Calculated properties

With r²SCAN, we obtain for B₃YZr₂ (Cmcm) a V/N of 14.9 A^3/atom.
Calculations on trivanadium heptoxide (C2) with r²SCAN yield a computed direct band gap of 0.80 eV.
With r²SCAN, we obtain for Li4Pt3O8 (P4332) a computed VBM–CBM gap of 1.72 eV.
Calculations on C₄N₄O₂S₂ (C2/m) with PBE+D3 yield a heat of formation of 0.01 eV atom⁻¹.
With r²SCAN, we obtain for D023 ZrAl3 (I4/mmm) a crystallographic density Dx of 4.15 g/cm^3, an energy relative to competing phases of -70 meV atom⁻¹, an atomization energy per atom of 4.64 eV atom⁻¹ and a density of states at the Fermi level of 0.24 per eV per atom. Experimentally, ZrAl3 (I4/mmm) has a density of 4.1 g/cm³ (tetragonal).
Calculations on Br₂S₂V (C2/m) with r2SCAN+rVV10 yield a crystallographic density Dx of 3.93 g/cm^3, an energy relative to competing phases of 27 meV atom⁻¹ and an atomization energy per atom of 3.63 eV atom⁻¹.
Calculations on K₂RhTe₂ (Immm) with r2SCAN+rVV10 yield a V/N of 31.7 A^3/atom.
Calculations on GdBO3 (Pnma) with r²SCAN yield a computed direct band gap of 4.35 eV.
With r²SCAN, we obtain for F₆LuTl (R3̄) a net magnetic moment μ of 0.00 μB/atom.
Calculations on manganese(III) oxide (Immm) with r2SCAN linear response, Monte Carlo yield a T_N (linear response) of 445 K. In the lab, Mn2O3 (α, Ia-3) shows a Néel temperature of 80 K.
Calculations on Mn2FeCl7 (P1) with r2SCAN+rVV10 yield an energy relative to competing phases of 20 meV atom⁻¹.
Calculations on HNiPd (P4/mmm) with r²SCAN yield a heat of formation of 0.06 eV atom⁻¹.